Within r2SCAN+rVV10, triclinic C11H23FeN2SSi2 (#2) is found to have a bulk elastic modulus of 10 GPa.